Computed values

Task: estimate the rev-vdW-DF2 result for RuF₅ adsorbed on the Al/Ru-terminated RuAl(110) surface.
Answer: minimum Ru(ads)-Ru(surf) bond distance 2.29 Å, minimum adsorbate–surface Ru–Al distance 3.08 Å, minimum adsorbate–surface F–Al distance 1.82 Å and longest Ru-F bond length in the adsorbate 2.14 Å